[DFT-PBE] SrGe2 (P-3m1), (10-11) surface: surface formation energy = 0.6 J m-2